Calculated properties

According to transition-state theory on HSE06-D3(BJ)//r2SCAN+rVV10, the etch step (*O)2(*SiCl)SiCl + Cl(g) → (*O)2SiCl2 + *SiCl• (Cl• breaking the Si-Si dimer bond; O inserted in two of its back bonds) on Si(100)-(2×1), with one Cl on each dimer atom (1.18 nm² cell) (remark: this method missed its lab check on barriers; a lower path may exist; its electronic state is in doubt; semilocal DFT tends to lower or remove radicals' barriers) has a log10 k_ads→TS (s⁻¹) at 25 °C, adsorbed state as reactant of 3.7 and a log10 k_ads→TS (s⁻¹) at 250 °C, adsorbed state as reactant of 7.5. According to transition-state theory on rev-vdW-DF2//r2SCAN+rVV10, the ligand transfer O* + Hacnac → O-H* + acnac* (acnac = 4-iminopent-2-en-2-olate), which hands acnac to a top Ti atom (originally bonded to 5 O) on bare rutile-phase TiO2(110) slab (in-plane supercell area: 1.15 nm2) (remark: not checked against measurements; sensitive to the slab's thickness) has a log10 k_ads→TS (s⁻¹) at 150 °C, adsorbed state as reactant of 7.2, a log10 k_ads→TS (s⁻¹) at 250 °C, adsorbed state as reactant of 8.3 and a log10 k_ads→TS (s⁻¹) at 350 °C, adsorbed state as reactant of 9.0. At the transition-state theory on r2SCAN+rVV10 level, the reaction O-H* + WF6 → O-WF5* + HF (first ligand exchange) on bixbyite In2O3(111) with a bridging hydroxyl coverage of 3.4 OH/nm² (1.78 nm² simulation cell) (remark: this method missed its lab check on barriers; other bonds change too; the products lie above the transition state) shows a log10 k_ads→TS (k in s⁻¹) at 100 °C of 1.4, a log10 k_ads→TS (k in s⁻¹) at 200 °C of 3.8, a log10 k_ads→TS (k in s⁻¹) at 300 °C of 5.4 and a log10 k_ads→TS (k in s⁻¹) at 400 °C of 6.5. At the transition-state theory on r2SCAN+rVV10 level, the reaction F* + SiMe3* → SiMe3F (ligand's removal by a reducing agent's fragment; following SiMe3F → SiMe3* + F*; the grafted Si is bonded to three W of the surface) on adsorbate-free W(110) (1.13 nm² simulation cell) (remark: not checked against measurements; the products lie above the transition state) shows a common logarithm of the reaction rate constant over the barrier (s⁻¹) at T = 100 °C of 2.6, a common logarithm of the reaction rate constant over the barrier (s⁻¹) at T = 200 °C of 4.9, a common logarithm of the reaction rate constant over the barrier (s⁻¹) at T = 300 °C of 6.3 and a common logarithm of the reaction rate constant over the barrier (s⁻¹) at T = 400 °C of 7.3. At the transition-state theory on r2SCAN+rVV10 level, the reaction AsH2C(CH3)3(g) + CH3* → AsHC(CH3)3* + CH4(g) (exchange with a surface group; the molecule's H atom bonds to the surface group's C atom, and the rest of the molecule stays on the surface) at a surface Ga atom on otherwise clean GaAs(001)–c(4 × 4)-α (H on a neighbouring As, middle dimer of its block, 1.28 nm² cell) (remark: not checked against measurements) shows a log10 k_ads→TS (k in s⁻¹) at 400 °C of 1.4, a log10 k_ads→TS (k in s⁻¹) at 550 °C of 3.4 and a log10 k_ads→TS (k in s⁻¹) at 700 °C of 4.8. At the transition-state theory on HSE06-D3(BJ)//r2SCAN+rVV10 with a ωB97M-V cluster correction level, the etch step (*CH2)SiF(CH3)2 + HF(g) + NH3(g) → *CH3 + NH3(g) + SiF2(CH3)2(g) (HF breaking the last Si-C back bond, with NH3 as the proton's relay) on α-cristobalite SiO2(101) with 4.9 single silanols per nm² (1.63 nm² cell) (remark: r2SCAN+rVV10 missed its lab check on barriers; a higher saddle may lie on the way) shows a log10 of the elementary-step rate constant in s⁻¹ from the adsorbed state at T = 25 °C of -15.2, a log10 of the elementary-step rate constant in s⁻¹ from the adsorbed state at T = 250 °C of -3.3 and a log10 of the elementary-step rate constant in s⁻¹ from the adsorbed state at T = 600 °C of 2.9. At the transition-state theory on RPBE//r2SCAN+rVV10 level, the reaction CH3* + H* → CH4(g) (recombinative desorption) at two bonded surface atoms (Ga-CH3 and P-H) on otherwise uncovered (110) surface of GaAs (1.35 nm² simulation cell) (remark: r2SCAN+rVV10 missed its lab check on barriers; a higher saddle may lie on the way) shows a common logarithm of the reaction rate constant over the barrier (s⁻¹) at T = 400 °C of 0.1, a common logarithm of the reaction rate constant over the barrier (s⁻¹) at T = 550 °C of 2.5 and a common logarithm of the reaction rate constant over the barrier (s⁻¹) at T = 700 °C of 4.2. According to transition-state theory on RPBE//r2SCAN+rVV10, the reaction GaMe3 → GaMe2* + Me* (dissociative adsorption) on adsorbate-free Ta(110) (1.23 nm² simulation cell) (remark: r2SCAN+rVV10 missed its lab check on barriers) has a log10 k_ads→TS (k in s⁻¹) at 100 °C of 11.2, a log10 k_ads→TS (k in s⁻¹) at 200 °C of 11.5, a log10 k_ads→TS (k in s⁻¹) at 300 °C of 11.7 and a log10 k_ads→TS (k in s⁻¹) at 400 °C of 11.9. According to transition-state theory on HSE06-D3(BJ)//r2SCAN+rVV10 with a CCSD(T) cluster correction, the etch step (*N)SiF3 + HF(g) + HF(g) → *NH + HF(g) + SiF4(g) (HF breaking the last Si-N back bond, with a second HF as the proton's relay; once the site has reacted with 2 HF) on β-Si3N4(0001) (F: 6.0 nm⁻², NH: 6.0 nm⁻²) (lateral cell size: 1.50 nm²) (remark: r2SCAN+rVV10 missed its lab check on barriers) has a log10 of the elementary-step rate constant in s⁻¹ from the adsorbed state at T = 25 °C of -13.6, a log10 of the elementary-step rate constant in s⁻¹ from the adsorbed state at T = 250 °C of -3.2 and a log10 of the elementary-step rate constant in s⁻¹ from the adsorbed state at T = 600 °C of 2.2. At the transition-state theory on HSE06-D3(BJ)//r2SCAN+rVV10 level, the etch step *OH + *OH → *O + H2O(g) (H2O forming from OH and a neighbouring OH; once the site has reacted with 2 HCl) on clean monoclinic ZrO2(001) surface (lateral cell size: 1.07 nm²) (remark: not checked against measurements; the initial surface may have a lower form; the products lie above the transition state; the surface is metastable, as it has a lower form) shows a decadic logarithm of the rate coefficient in s⁻¹ for passage over the barrier at 25 °C of -7.9, a decadic logarithm of the rate coefficient in s⁻¹ for passage over the barrier at 250 °C of 1.1 and a decadic logarithm of the rate coefficient in s⁻¹ for passage over the barrier at 600 °C of 5.9. At the transition-state theory on r2SCAN+rVV10 level, the reaction Ru(EtCp)2 → Ru(EtCp)* + EtCp* (dissociative adsorption) on adsorbate-free Ru(0001) (1.01 nm² simulation cell) (remark: this method missed its lab check on barriers; a higher saddle may lie on the way; crowded by its periodic images; the saddle covers only a later part of the step) shows a log10 k_int (k_int in s⁻¹, from an intermediate) at 100 °C of 7.3, a log10 k_int (k_int in s⁻¹, from an intermediate) at 200 °C of 8.6, a log10 k_int (k_int in s⁻¹, from an intermediate) at 300 °C of 9.4 and a log10 k_int (k_int in s⁻¹, from an intermediate) at 400 °C of 10.0. At the transition-state theory on rev-vdW-DF2//r2SCAN+rVV10 level, the reaction SiH4(g) → SiH3* + H* (dissociative adsorption) at the two atoms of one dimer (bare Ge and bare Ge) on clean 2×1-reconstructed Si(001) with two top layers of Ge (2.36 nm² simulation cell) (remark: r2SCAN+rVV10 missed its lab check on barriers) shows a log10 k_ads→TS (k in s⁻¹) at 400 °C of 5.9 and a log10 k_ads→TS (k in s⁻¹) at 600 °C of 7.3.